DFT results

According to r²SCAN, an In atom (bonded to 5 O; 2.13 Å from the defect) at an O vacancy (charge +2; the missing O was bonded to 2 In and 2 Zn; nearest metals Zn at 2.1 Å, In at 2.1 Å, In at 2.5 Å, Zn at 2.7 Å and Zn at 3.3 Å) in amorphous In-Ga-Zn oxide (In:Ga:Zn = 1:1:2) (remark: such values missed their lab check, which had only other elements; a learned potential made the glass) has a nuclear quadrupole interaction constant C_Q(¹¹⁵In) of -231 MHz and a quadrupolar asymmetry parameter ηQ of 0.51.

According to transition-state theory on HSE06-D3(BJ)//r2SCAN+rVV10, the reaction O-H* + MoCl5 → O-MoCl4* + HCl at a full inhibitor layer of acetic acid (bound by AcOH + OH* → C2H3O2* + H2O; 5.4 per nm²), less one molecule per cell, on amorphous Al2O3 with 7.2×10¹⁴ OH/cm² (1.11 nm² supercell, gas pressure 10 Pa) (remark: not checked against measurements; a surface atom is drawn up, over an unknown barrier; from a constrained structure, not a true saddle; one patch of a glass that a learned potential made; the reference layer relaxed to a lower form; the slab has a lower form; the top may be a constrained point on the way into the layer; with estimated vibrations) has a log10(r_net / s⁻¹) per site at 250 °C, competing reactions neglected of -14.5, a log10(r_net / s⁻¹) per site at 400 °C, competing reactions neglected of -11.8 and a log10(r_net / s⁻¹) per site at 550 °C, competing reactions neglected of -10.1.

According to transition-state theory on RPBE//r2SCAN+rVV10, the reaction Cl* + H* → HCl(g) (recombinative desorption) at neighbouring atoms of two dimers in one row (Si-Cl and Si-H) on otherwise clean Si(001)-2×1, strained by +3.0% in its plane (2.51 nm² cell) (remark: r2SCAN+rVV10 missed its lab check on barriers; a bare dimer is flat rather than buckled in some state; a lower path may exist; on this stretched face a flat dimer may be lower; the products lie above the transition state; the saddle may be that of another motion) has a base-10 logarithm of the barrier-crossing rate constant in s⁻¹ at 400 °C of -2.4, a base-10 logarithm of the barrier-crossing rate constant in s⁻¹ at 600 °C of 1.3, a base-10 logarithm of the barrier-crossing rate constant in s⁻¹ at 800 °C of 3.7 and a base-10 logarithm of the barrier-crossing rate constant in s⁻¹ at 1000 °C of 5.3.

According to HSE06 on r2SCAN geometries, an O atom (bonded to 2 Ga and 1 Zn; 3.31 Å from the defect) at interstitial H (charge -1; as a hydroxyl; nearest metals Ga at 2.4 Å, Zn at 2.4 Å, Ga at 2.7 Å, Ga at 2.9 Å and Ga at 2.9 Å) in amorphous Ga-Zn-O with Ga:Zn = 2:1 (remark: such values missed their lab check; a learned potential made the glass; metals trap two of the electrons, and in HSE06 such forms are almost never as stable as charge +1; includes a lasting rearrangement of the glass) has a ¹⁷O C_Q of 5.85 MHz.

At the one-shot HSE06 on r2SCAN+rVV10 orbitals and geometries level, a freestanding HfO2 membrane with (111) faces and 5 cation layers, derived from the polar oIII polymorph (Pca2_1) (clean slab at +1.5% equibiaxial strain, polar axis along [001]) (remark: this method missed its lab check; the k-mesh can miss a band edge) shows an IE from the bulk valence band edge (P⁺ face) of 7.19 eV and a depth of the bulk valence band maximum below the vacuum level of the negative polar face of 9.00 eV.

At the optB88-vdW//rev-vdW-DF2 level, the reaction Ru(acac)2(CO)2* + O* → Ru(acac)2(CO)* + CO2* on Ru(10-15) (acac: acetylacetonate) (remark: the same calculation in rev-vdW-DF2 missed its lab check; only an estimate, as no saddle converged) shows a transition-state energy relative to the separately adsorbed reactants of 1.57 eV.

At the transition-state theory on ωB97M-V//PBE0-D3(BJ) level, the gas-phase reaction Rh(EtCp)(chd) + NH3 → Rh(NH2)(chd) + EtCpH (chd: 1,3-cyclohexadiene) (remark: not checked against measurements; the saddle lies below the separated products; the barrier from the reactants' complex may be much higher) shows a log10(k′/s⁻¹), with k′ the pseudo-first-order rate constant at 100 Pa co-reactant and 200 °C of -16.9, a log10(k′/s⁻¹), with k′ the pseudo-first-order rate constant at 100 Pa co-reactant and 300 °C of -13.5 and a log10(k′/s⁻¹), with k′ the pseudo-first-order rate constant at 100 Pa co-reactant and 400 °C of -11.2.

According to HSE06-D3//r2SCAN+rVV10, CH4 adsorbed on the bare a-InGaZnO4 surface (a = amorphous) (associative (non-dissociative) adsorption at 0.86 nm⁻²) (remark: not checked against measurements; one small patch, and a learned potential made the glass) has an adsorption energy (negative if bound) of -0.38 eV.